According to LDA, Hg₃CdSe₄ [R3m, #160] has a calculated energy band gap of 0.00 eV.

At the HSE06 level, Sc3SiC [Pm-3m] shows a calculated energy band gap of 0.00 eV.